Simulation summary

Formula & Case & Method & Remark & Quadrupole coupling C_Q of ⁶⁷Zn [MHz] \\
\hline
InGaZnO$_{4}$ in the amorphous phase & Zn atom (bonded to 4 O; to 5 O without the defect; 3.72 Å from the defect) at an O vacancy (charge +2; the missing O was bonded to 2 In, 1 Ga and 1 Zn; nearest metals Ga at 2.1 Å, In at 2.4 Å, Zn at 2.6 Å, In at 2.8 Å and Zn at 3.2 Å) & LAK on r2SCAN geometries & such values missed their lab check; a learned potential made the glass; includes a lasting rearrangement of the glass & 25.1 \\